Calculated properties

r2SCAN meta-GGA run on SrZn11Al [C2/m] finished: permittivity at 633 nm (ε1) = -23, permittivity at 633 nm (ε2) = 37
r2SCAN meta-GGA run on tetragonal lanthanum niobium iridium germanide La2NbIr3Ge4 [P-4m2, #115] finished: permittivity at 633 nm (ε1) = 0.80, permittivity at 633 nm (ε2) = 16
r2SCAN meta-GGA run on tetragonal YRu4Sn6 intermetallic [I-42m, #121] finished: permittivity at 633 nm (ε1) = 11, permittivity at 633 nm (ε2) = 15
r²SCAN+rVV10 run on monoclinic palladium titanium selenide PdTi2Se6 [C2/m, #12] finished: permittivity at 633 nm (ε1) = 9.4, permittivity at 633 nm (ε2) = 8.2
r2SCAN meta-GGA run on tetragonal Mg4IrGa intermetallic [I4/mcm, #140] finished: permittivity at 633 nm (ε1) = -7.7, permittivity at 633 nm (ε2) = 17
r2SCAN meta-GGA run on SrNiSi3 [I4mm] finished: permittivity at 633 nm (ε1) = 3.5, permittivity at 633 nm (ε2) = 15
r2SCAN meta-GGA run on Sr2RhInN [P4/mmm] finished: permittivity at 633 nm (ε1) = -9.6, permittivity at 633 nm (ε2) = 9.1
r2SCAN meta-GGA run on monoclinic Ti6P2N [C2/m, #12] finished: permittivity at 633 nm (ε1) = 2.4, permittivity at 633 nm (ε2) = 23
r2SCAN meta-GGA run on MnCoRuAl [F-43m] finished: permittivity at 633 nm (ε1) = 15, permittivity at 633 nm (ε2) = 26
r2SCAN meta-GGA run on V5Fe4Ru [P4/mmm] finished: permittivity at 633 nm (ε1) = 5.5, permittivity at 633 nm (ε2) = 21
r2SCAN meta-GGA run on MnAuSb [F-43m] finished: permittivity at 633 nm (ε1) = 9.8, permittivity at 633 nm (ε2) = 19
r2SCAN meta-GGA run on tetragonal Sr3LaMg4 intermetallic [P4/mmm, #123] finished: permittivity at 633 nm (ε1) = -4.6, permittivity at 633 nm (ε2) = 11